DFT (r2SCAN) gives a neutral Pb vacancy defect (Vac(Pb)) (site 2 of 3) in Pb3CdSn3Te7 (space group #1) (28-atom supercell, referenced to the pure elements) a ΔEf of 1.4 eV.
r2SCAN-L gives a neutral Ni vacancy defect (Vac(Ni)) (5-fold site) in YNi3Si3 (space group #139) (28-atom supercell, referenced to the pure elements) (remark: doubtful: it includes the strain energy of another functional's geometry) a ΔEf of 2.0 eV.
r2SCAN+D3(BJ)-ATM predicts that a neutral Al vacancy defect (Vac(Al)) in CaCu2AlS4 (space group #121) (32-atom supercell, referenced to the pure elements) (remark: doubtful: it includes the strain energy of another functional's geometry) has a ΔEf of 5.4 eV.
BEEF-vdW predicts that a neutral Hf vacancy defect (Vac(Hf)) in HfNbN2 (space group #57) (32-atom supercell, referenced to the pure elements) (remark: doubtful: it includes the strain energy of another functional's geometry) has a ΔEf of 3.3 eV.
DFT (PBEsol) predicts that a neutral O vacancy defect (Vac(O)) (site 12 of 12) in molybdic oxide (MoO3) (space group #1) (32-atom host supercell, Mo-rich regime) has a ΔEf of -0.1 eV.
DFT (r2SCAN) predicts that a neutral N vacancy defect (Vac(N)) (site 7 of 8) in HfTa2Nb5N8 (space group #1) (32-atom supercell, referenced to the pure elements) has a ΔEf of 3.3 eV.
DFT (PBEsol) predicts that neutral Ti on the Si site (Ti(Si)) in TiNi2Si2 (space group #139) (25-atom supercell, referenced to the pure elements) has a ΔEf of 2.4 eV.
hybrid DFT (HSE06) predicts that neutral Cu on the Ni site (Cu(Ni)) in Ba2NiCu (space group #160) (28-atom supercell, referenced to the pure elements) (remark: doubtful: it includes the strain energy of another functional's geometry) has a ΔEf of -0.1 eV.
DFT (r2SCAN) predicts that neutral Ga on the Cu site (Ga(Cu)) (4-fold site) in Ca2Cu3ZnGa4 (space group #115) (30-atom supercell, referenced to the pure elements) has a ΔEf of -0.5 eV.
DFT (LDA) predicts that neutral O at an interstitial site (O(i)) in Ta3S2 (space group #139) (25-atom supercell, referenced to the pure elements) (remark: doubtful: it includes the strain energy of another functional's geometry) has a ΔEf of -2.6 eV.
DFT (r2SCAN) gives a neutral Ni vacancy (9-fold site) in HfNiAl (space group P-62m) (27-atom cell, from the pure elements) a ΔEf of 2.6 eV.
hybrid DFT (HSE06) predicts that a neutral Hf vacancy defect (Vac(Hf)) (8-fold site) in Hf3Rh4In (space group #166) (32-atom supercell, referenced to the pure elements) (remark: doubtful: it includes the strain energy of another functional's geometry) has a ΔEf of 2.9 eV.
DFT (r2SCAN) gives a neutral Zr vacancy defect (Vac(Zr)) in BaZrP2 (space group #166) (28-atom supercell, referenced to the pure elements) a ΔEf of 7.7 eV.
hybrid DFT (HSE06) gives a neutral Sr vacancy (16-fold site) in Sr5Al6 (space group P-6m2) (33-atom cell, Al-rich) (remark: doubtful: it includes the strain energy of another functional's geometry) a ΔEf of 1.0 eV.
r2SCAN+D3(BJ) predicts that neutral Al on the B site (Al(B)) (next to 3 N) in Al3B3N5P (space group #8) (36-atom supercell, referenced to the pure elements) (remark: doubtful: the cells may differ in a second way, such as a distortion that only some of them made, so their differences needn't come from the stated change) has a ΔEf of -2.6 eV.
r2SCAN+SOC predicts that a neutral In vacancy in Ag3CuIn8 (space group P422) (24-atom cell, from the pure elements) (remark: doubtful: it includes the strain energy of another functional's geometry) has a ΔEf of 0.7 eV.